First-principles data

trigonal Sn4GeS5Se5 (space group P3m1), (0001) biaxial strain, ε = -4.5% / PET-OMat-S+D3(BJ) (machine-learned potential) / V/N 22.5 Å3/atom